First-principles data

orthorhombic ScAsO3 in Pnma, No. 62 was studied in DFT-r2SCAN, where its ρ_calc equals 4.68 g/cm3, its decomposition energy (negative if stable) equals 80 meV per atom and its atomisation energy per atom equals 5.57 eV per atom.

monoclinic ZnIn17Al18P36 in Pm, No. 6 was studied in r²SCANh, where its ρ_calc equals 3.68 g/cm3 and its decomposition energy (negative if stable) equals 28 meV per atom.